Calculated properties

Within GGA-PBEsol, orthorhombic ordered Al2Sn0.5Si0.5O5 [Amm2] is found to have an Al2SiO5–Al2SnO5 mixing energy (Cmcm endmembers as reference) of 15.16 meV/atom.